At the DFT (r2SCAN) level, intermetallic Ca4FeSn8 [Pmm2, #25] shows a states at the Fermi level of 0.55 per eV per atom. According to DFT (r2SCAN), intermetallic Ti2Pt3Cu4 [C2/m, #12] has a states at the Fermi level of 0.40 per eV per atom. At the DFT (r2SCAN) level, intermetallic ScCu5Ga7 [Imm2, #44] shows a states at the Fermi level of 0.24 per eV per atom. According to DFT (r2SCAN), ScZr2Fe [Imm2] has a states at the Fermi level of 0.68 per eV per atom. According to DFT (r2SCAN), the rubidium iron zirconium sulfide RbFeZrS3 [Cmcm, #63] has a states at the Fermi level of 0.23 per eV per atom. According to DFT (r2SCAN), the lanthanum palladium selenide LaPd3Se4 [Pm-3n, #223] has a states at the Fermi level of 0.41 per eV per atom. According to DFT (r2SCAN), intermetallic CaMg2In2 [I4/mmm, #139] has a states at the Fermi level of 0.42 per eV per atom. At the DFT (r2SCAN) level, ScNb [P21/m] shows a states at the Fermi level of 0.58 per eV per atom. According to DFT (r2SCAN), Zr3S4 [Cmmm] has a states at the Fermi level of 0.48 per eV per atom. At the DFT (r2SCAN) level, the zirconium titanium nitride ZrTi4N [C2/c, #15] shows a states at the Fermi level of 0.60 per eV per atom. According to r²SCAN+U, Fe4MgO36P12 [P1, #1] has a states at the Fermi level of 0.27 per eV per atom. According to DFT (r2SCAN), intermetallic LaSc2In2 [P4/mbm, #127] has a states at the Fermi level of 0.86 per eV per atom. According to DFT (r2SCAN), the strontium platinum aluminum germanide Sr2Pt3AlGe4 [P-4m2, #115] has a states at the Fermi level of 0.36 per eV per atom. According to DFT (r2SCAN), Ti2WRh9 [P4/mmm] has a states at the Fermi level of 0.53 per eV per atom. According to DFT (r2SCAN), intermetallic ZrTi2Rh [Immm, #71] has a states at the Fermi level of 0.81 per eV per atom. According to DFT (r2SCAN), the scandium aluminum boride Sc2AlB6 [Pbam, #55] has a states at the Fermi level of 0.16 per eV per atom.